{"compound": "Nb-W compound Nb5W3", "space_group": "P4/mmm", "system": "neutral W vacancy (site 1 of 2), 32-atom cell", "method": "HSE06", "density of states within about 0.4 eV of the Fermi level [states/eV per atom]": 0.754}
{"compound": "Hg4N2ICl", "space_group": "P6_3/mmc", "method": "SOGGA", "computed band gap [eV]": 1.02}
{"compound": "yttrium bismuth telluride (Y2BiTe)", "space_group": "R-3m", "method": "r2SCAN", "lattice constant a [Å]": 4.426, "lattice constant c [Å]": 21.57}
{"compound": "RbO4I", "space_group": "I4_1/a", "system": "(100) facet, 9.0 Å film", "method": "HSE06", "surface energy [J/m²]": 0.26}
{"compound": "Li2BrI", "space_group": "I-42d", "system": "(110) facet, 8.6 Å film", "method": "HSEsol", "computed band gap [eV]": 5.54}
{"compound": "zircon-type praseodymium chromate(V)", "method": "HSE06", "net moment [μB per atom]": 0.50}
{"compound": "GeSi13", "space_group": "Imm2", "system": "neutral Si vacancy (site 6 of 7), 70-atom cell, Ge-rich", "method": "r2SCAN", "defect formation energy [eV]": 3.61}
{"compound": "La5PAs4", "space_group": "Immm", "system": "(100) facet, 8.6 Å film", "method": "r2SCAN", "ionization potential [eV]": 3.52}
{"compound": "Al6Ge5", "space_group": "R-3c", "method": "r2SCAN", "computed widest gap near the Fermi level [eV]": 0.682, "computed gap between filled and empty levels [eV]": 0.682}
{"compound": "Y-Ga-Al compound Y6Ga2Al", "space_group": "P-62m", "method": "PBEsol", "energy of formation [eV per atom]": -0.37}
{"compound": "Al2Se2Te", "space_group": "I4_1md", "method": "B1WC", "volume [Å³ per atom]": 27.8}
{"compound": "In4P3Sb", "space_group": "R3m", "system": "neutral Sb vacancy, 32-atom cell", "method": "HISS", "computed gap between filled and empty levels [eV]": 0.000}
{"compound": "Ni4AgIn", "space_group": "F-43m", "system": "Au substituting for Ag, 1 in 4", "method": "PET-OMAD-S (machine-learned potential)", "remark": "not the ground state", "substitution energy [eV]": -0.24}
{"compound": "Co-Pt-Cu compound Co3Pt4Cu", "space_group": "P4/mmm", "system": "(110) facet, 3.8 Å film", "method": "HISS", "computed band gap [eV]": 0.00}
{"compound": "tin germanide (Sn3Ge5)", "space_group": "P-43m", "system": "substitutional C on the Sn site, 16.7% C", "method": "PBEsol", "density of states within about 0.4 eV of the Fermi level [states/eV per atom]": 0.236}
{"compound": "Nb3SeS", "space_group": "Cmcm", "method": "r2SCAN+D3(BJ)", "mean distance from S to its 5 nearest neighbours [Å]": 2.564}
{"compound": "WMo3Se4Te4", "space_group": "Pmm2", "system": "substitutional In on the Mo site (site 3 of 3), 1 in 6", "method": "HSE06", "remark": "doubtful: it includes the strain energy of another functional's geometry", "substitution energy [eV]": 3.94}
{"compound": "stannite copper iron tin sulphide", "system": "(100) facet, 10.8 Å film", "method": "r2SCAN", "remark": "not the ground state", "net moment [μB per atom]": 0.50}
{"compound": "diindium selenide", "space_group": "P6_3/mmc", "system": "neutral Se vacancy, 24-atom cell, In-rich", "method": "rMS-RPBEl", "remark": "doubtful: it includes the strain energy of another functional's geometry", "defect formation energy [eV]": 0.95}
{"compound": "UCu2Ge2", "space_group": "I4/mmm", "system": "Zn substituting for Ge, 1 in 10", "method": "PBEsol", "substitution energy [eV]": 0.69}
{"compound": "RhCoAl2", "space_group": "Fm-3m", "system": "(110) surface, 12.3 Å film", "method": "MS-B86bl", "remark": "doubtful: it includes the strain energy of another functional's geometry", "surface energy [J/m²]": 2.16}
{"compound": "Ga6NPAs4", "space_group": "Cm", "system": "neutral As on the Ga site (site 4 of 6), 36-atom cell", "method": "r2SCAN", "remark": "doubtful: the result may have an error that comes from the set-up or the analysis", "mean outward shift of the defect site's first shell of neighbours [Å]": 0.654}
{"compound": "TaNb3Co6Cu2", "space_group": "Cm", "system": "neutral Ta-on-Nb antisite (next to 10 Co, 2 Cu, 3 Nb and 1 Ta), 36-atom cell", "method": "r2SCAN", "remark": "doubtful: the cells may differ in a second way, such as a distortion that only some of them made, so their differences needn't come from the stated change", "largest shift of a host atom [Å]": 0.170}
{"compound": "scandium cobalt indium germanide (Sc3CoIn3Ge2)", "space_group": "P31m", "system": "substitutional As on the Ge site, 1 in 6", "method": "r2SCAN+SOC", "density of states within about 0.4 eV of the Fermi level [states/eV per atom]": 0.484}